Simulation summary

formula	space group	case	method	remark	result
gaseous RuMeCl3	-	name: trichloro(methyl)ruthenium	ωB97M-V without VV10//ωB97X-D3(BJ)	not checked against measurements; a ground state's spin is unsure	mean static electronic polarizability 15.2 Å³
reaction of Si(OH)3-SiH3 with H2O2/HCl in water (Si-Si bond oxidation, silicon cluster model)	-	3 further explicit waters, etchant at 1 mol/L, its parts already together, multistep oxidation	ωB97M-V/SMD//B3LYP-D4	this method missed its lab check	Gibbs energy barrier at 25 °C (largest rise from the reactants or any minimum reached first) 90.4 kJ/mol; log10 of the Eyring rate per bond in s⁻¹ (25 °C, 1 mol/L of preassociated etchant) -3.0
cubic BAs	F-43m	Zr on B's site, charge +1, Zr relaxed off the site	HSE06 (partly with r2SCAN force constants) + T-matrix	not checked against measurements; from a small supercell, whose images affect the defect strongly	resonant phonon-scattering frequency 3.3 THz
pseudomorphic Pt overlayer on Fe(100)	-	-	r2SCAN+rVV10	this method missed its lab check on wetting; the program warned about an electronic state	energy per atom to add monolayer 3 from the unstrained bulk metal 0.04 eV
tBuCOOH adsorbed on bare Co(0001)	-	coverage 1.19 per nm², intact	r2SCAN+rVV10	this method missed its lab check	adsorption energy (negative if bound) -1.09 eV
H-covered Ge(111)	-	reaction SnH4(g) + H* → SnH3* + H2(g) (exchange with a surface group; the two bonds swap partners) at a surface Ge atom, 1.25 nm² cell	HSE06-D3(BJ)//r2SCAN+rVV10 with a CCSD(T) cluster correction	not checked against measurements; other bonds change too; the product isn't quite the equation's	reverse barrier (from the adsorbed products) 1.56 eV
an isolated pair of neutral Ni and As atoms	-	lowest electronic state found, head-on collision, by centre-of-mass energy	scalar-relativistic MP2	not checked against measurements; far from CCSD(T), as second order isn't enough	distance of closest approach (at 1 eV) 1.563 Å; distance of closest approach (at 3 eV) 1.511 Å; distance of closest approach (at 10 eV) 1.391 Å; distance of closest approach (at 30 eV) 1.215 Å
amorphous mixed oxide of indium, gallium and zinc in the atomic proportions 10:1:1	-	O atom (bonded to 4 In; 2.99 Å from the defect) at interstitial H (charge -1; as H on metal; nearest metals In at 1.8 Å, In at 2.1 Å, In at 2.8 Å, In at 2.8 Å and In at 2.8 Å)	HSE06 on r2SCAN geometries	such values missed their lab check; a learned potential made the glass; usually not the lowest form at this charge	quadrupole coupling C_Q of ¹⁷O -2.25 MHz
amorphous SiO2 with 4.1 OH per nm²	-	C atom (in C7H6O; bonded to 3 C) of reacted benzaldehyde (inserted into a surface Si-O bond), coverage 0.69 per nm²	r2SCAN ΔSCF on r2SCAN+rVV10 geometries	its lab check passed, but had no case like this; one small patch, and a learned potential made the glass; the surface is metastable, as it has a lower form; other products may be lower	core-level C 1s binding energy (from the vacuum level of the adsorbate-free surface, calibrated to one measured line) 290.26 eV
NH* + * → H* + N* on Ir(111), with * a surface site	-	-	harmonic transition-state theory on RPBE//rev-vdW-DF2	-	log10 of the forward rate constant in s⁻¹ (200 °C) 2.1; log10 of the forward rate constant in s⁻¹ (300 °C) 4.1; log10 of the forward rate constant in s⁻¹ (400 °C) 5.5; log10 of the backward rate constant in s⁻¹ (300 °C, per site at unit coverages) 4.7
amorphous In-Ga-Zn oxide (In:Ga:Zn = 1:3:6)	-	Zn atom (neighbours O at 1.93, 1.98 and 2.03 Å; H at 1.73 Å; nearest metal Zn at 3.04 Å; 1.73 Å from the defect) at an O vacancy holding one H (charge 0; as H on metal; the missing O was bonded to 1 Ga and 3 Zn; nearest metals Ga at 1.8 Å, Zn at 1.9 Å, Zn at 2.4 Å, Zn at 2.7 Å and Ga at 2.9 Å)	DFT (r2SCAN)	a learned potential made the glass; it may ionize in a larger cell; this form is never the stable one in HSE06	net s spin on the atom (in its PAW sphere) 0.019 electrons; net p spin on the atom (in its PAW sphere) 0.019 electrons; net d spin on the atom (in its PAW sphere) 0.005 electrons
amorphous mixed oxide of indium, gallium and zinc in the atomic proportions 2:2:1	-	O atom (bonded to 2 In, 1 Ga and 1 Zn at 1.94 to 2.23 Å), defect-free, quenched sample 2	r2SCAN with semicore states	such values missed their lab check; a learned potential made the glass	quadrupole coupling C_Q of ¹⁷O -1.78 MHz
diamond cubic silicon	-	Ti at a substitutional site, charge -1, spin 1/2, about D2d symmetry, nucleus: Ti with 4 Si at 2.50 Å, part of the defect and with the most spin	r2SCAN on HSE06 geometries	not checked against measurements; sensitive to the k-mesh	quadrupole coupling eQVzz/h of ⁴⁷Ti 12.0 MHz
V_Ge near the interface of Si0.5Ge0.5 grown pseudomorphically on Si(001)	-	3.5 Å into the Si0.5Ge0.5 from interface 1, at a site bonded to 2 Ge + 2 Si	HISS	one site in one model; a nearby site is lower; a lower state of another sort isn't counted; the same calculation in HSE06 missed its lab check	effective correlation energy U (charge -1) 0.19 eV
wet-etch step in which H3PO4 in water breaks the Y-O bond of the Y2O3 cluster model Y(OH)F(H2O)-OY(OH)2(H2O)	-	3 further explicit waters, etchant at 1 mol/L, a path on which the metal first binds the new group	LC-ωPBE-D3(BJ)/SMD//B3LYP-D4	this method missed its lab check; includes the metal's uptake of water; the metal may hold too few waters; forms with a further bridge, which can be much lower, were left out	Gibbs energy of the reactant complex relative to the separated reactants (25 °C) -119.6 kJ/mol; Gibbs energy of the first transition state relative to the separated reactants (Y-O forms, 25 °C) -110.7 kJ/mol; Gibbs energy of the first intermediate relative to the separated reactants (with the bond whole and a new group other than water on the metal, 25 °C) -150.7 kJ/mol; Gibbs energy of the second transition state relative to the separated reactants (Y-O forms, 25 °C) -145.2 kJ/mol; Gibbs energy of the second intermediate relative to the separated reactants (with the bond whole and a new group other than water on the metal, 25 °C) -164.8 kJ/mol; Gibbs energy of the third intermediate relative to the separated reactants (with the bond whole and a new group other than water on the metal, 25 °C) -144.1 kJ/mol
gaseous TaOI2⁺	-	singlet, cation of: diiodooxotantalum	ωB97X-D3(BJ)	-	Ta-O distance 1.675 Å; Ta-I distance (center to ligand) 2.539 Å; I-Ta-I angle 109 degrees; I-Ta-O angle 106 degrees